Within MACE-MPA-0 (machine-learned potential), rhombohedral Cd₂Al₇GeAs₈S₂ (#160) (middle one of the dopant pairs) (remark: doubtful: a label or description may not fit the structure that was computed) is found to have an energy of the pair relative to the two isolated defects of 0.346 eV.

monoclinic IrNi₂RuCu₂ (#12) was studied in HSE06, where its atomic volume equals 12.1 Å3/atom.

Within HSE06, the point defect Pd_{In} in L12 Ag₃In (substitution level 1/8) is found to have a density of states within about 0.4 eV of the Fermi energy of 0.254 states/eV per atom.

tetragonal RuAl₃ (#136) was studied in PET-OMat-S (machine-learned potential), where its atomic volume equals 17.6 Å3/atom.

Within r²SCAN-L, tetragonal Zr₂RuGe₂ (#127) is found to have a density of states within about 0.4 eV of the Fermi energy of 0.431 states/eV per atom.

Sr substituting for Ba in BaAu2O2 (Fddd) (1 in 6) was studied in PET-OMat-S (machine-learned potential), where its energy of substitution equals 0.11 eV.

Within PBEsol+DMFT, the (11-20) facet of rhombohedral Co₂AgAl₄ (#160) (4.2 Å slab) is found to have a largest local d moment surviving at long times in the paramagnet of 1.231 Bohr magnetons, a max. d-shell μ_inst of 1.686 Bohr magnetons and a mass enhancement m*/m of 2.890.

Within PBEsol, As substituting for Se in Ag2CdSiS2Se2 (C2) (1 in 8) is found to have an energy of substitution of 1.37 eV.

tetragonal Cs₂SnCl₄Br₂ (#139) was studied in PET-MAD-S 1.6 (machine-learned potential), where its atomic volume equals 33.4 Å3/atom.

The (100) surface of W6Ag (C2/m) (9.4 Å film) was studied in optB88-vdW (remark: doubtful: it includes the strain energy of another functional's geometry), where its E_surf equals 3.43 J m-2.

Within r²SCAN, the (11-20) facet of hexagonal TaMo₂CN₂ (#187) (8.7 Å slab) is found to have a density of states within about 0.2 eV of the Fermi energy of 0.396 states/eV per atom.

The (100) facet of tetragonal CaNiSiGe₂ (#107) (4.2 Å slab) was studied in LDA (remark: doubtful: it includes the strain energy of another functional's geometry), where its E_surf equals 1.13 J m-2.

Within PBEsol, the point defect Pb_{Sn} in orthorhombic Hf₂SnGeO₈ (#35) (substitution level 1/4) is found to have an energy of substitution of 2.74 eV.

Ta2Ni3Rh (Amm2) was studied in HISS, where its calculated band gap E_g equals 0.00 eV.

Within r²SCAN+SOC, the (100) facet of orthorhombic RbSrCl₃ (#62) (7.9 Å slab) is found to have a VBM depth below vacuum of 7.10 eV.

Within HISS, the (001) surface of Sr8Ca (I4/mmm) (5.9 Å film) (remark: doubtful: it includes the strain energy of another functional's geometry) is found to have an E_surf of 0.35 J m-2.